First-principles data

an O vacancy near the interface of SiO2 on Si0.5Ge0.5(001) strained to Si, 0.3 Å into the Si0.5Ge0.5 from interface 1, at a site bonded to 2 Si; HISS (remark: one site in one model; shallow levels aren't counted); stable charge state across the Si$_{0.5}$Ge$_{0.5}$ band gap: 0.00 e
near-interface O vacancy in HfO$_{2}$/SiO$_{2}$/strained Si$_{0.5}$Ge$_{0.5}$(001) (in-plane lattice constant of Si), 2.2 Å into the amorphous SiO2 from interface 1, the upper (001) face of Si0.5Ge0.5 against SiO2, at a site bonded to 2 Si; HISS (remark: one site in one model; shallow levels aren't counted); stable charge state across the Si$_{0.5}$Ge$_{0.5}$ band gap: 0.00 e